Within r2SCAN meta-GGA, the (100) surface of SrTaIr (P4/nmm) (4.5 Å film) is found to have a calculated band-gap energy of 0.00 eV.
The (10-10) surface of Nb2HfC3 (P-3m1) (d_slab = 5.5 Å) was studied in MS-PBEl, where its work function φ equals 4.11 eV.
Within DFT (PBEsol), HfZrN2 (P-6m2) is found to have a near-Fermi-level density of states (DOS, window half-width ≈ 0.4 eV) of 0.250 states/eV per atom.
Within r2SCAN meta-GGA, the (010) surface of NbW4Mo2 (Fmm2) (8.9 Å film) is found to have a specific surface energy of 3.22 J/m².
Within DFT (PBEsol), a neutral carbon monovacancy (next to 3 Si) in Sn2Si4C3Ge3 (P1) (24-site supercell) is found to have a near-Fermi-level density of states (DOS, window half-width ≈ 0.4 eV) of 0.221 states/eV per atom.
The (110) surface of NiRhY4 (C2/c) (d_slab = 12.4 Å) was studied in r2SCAN+rVV10, where its specific surface energy equals 1.19 J/m².
A copper-for-nickel substitution in Ni2Pt3Fe4Mn (C2/m) (1/6 substitution) was studied in r2SCAN meta-GGA, where its near-Fermi-level density of states (DOS, window half-width ≈ 0.4 eV) equals 0.595 states/eV per atom, its spin polarisation in the vicinity of the Fermi level equals -54.83 %, its net spin magnetisation per cell equals 55.59 μB and its max. atomic spin moment ms equals 3.813 μB.
Within DFT-LDA, a cadmium-for-thallium substitution in VTlCs2Se4 (I-42m) (1/4 substitution) is found to have a net spin magnetisation per cell of 1 μB and a max. atomic spin moment ms of 0.519 μB.